underdense amorphous InGaZnO4 of density 4.75 g/cm³, In atom (bonded to 5 O; 3.66 Å from the defect) at interstitial H (charge +1; as a hydroxyl; nearest metals Ga at 2.6 Å, In at 2.8 Å, Ga at 2.9 Å, Zn at 3.0 Å and Zn at 3.4 Å) by HSE06 on r²SCAN geometries (remark: such values missed their lab check, which had only other elements; a learned potential made the glass) => ¹¹⁵In nuclear quadrupole coupling constant (C_Q) 250 MHz